Calculated properties

With PBEsol, we obtain for ScPdCu (space group Cmcm) an enthalpy of formation of -0.58 eV per atom.
Calculations on ZrC2 (space group P6/mmm) with PET-OMat-S (machine-learned potential) yield an enthalpy of formation of 0.70 eV per atom.
Calculations on Mg3HgS2SeTe (space group Cm) with MACE-MPA-0 (machine-learned potential) yield an enthalpy of formation of -0.93 eV per atom.
With PBEsol, we obtain for ordered GaP0.75As0.25 (space group Amm2) an enthalpy of formation of -0.38 eV per atom.
Calculations on NaIrTe2 (space group R3m) with PET-MAD-S 1.6 (machine-learned potential) yield an enthalpy of formation of -0.54 eV per atom.
Calculations on ZrAuZn (space group I4mm) with LDA yield an enthalpy of formation of -0.41 eV per atom.
With WC, we obtain for Mg2CdSe3 (space group Cmc21) an enthalpy of formation of -1.03 eV per atom.
Calculations on RhAg5 (space group P4/mmm) with r2SCAN+rVV10 yield an enthalpy of formation of 0.11 eV per atom.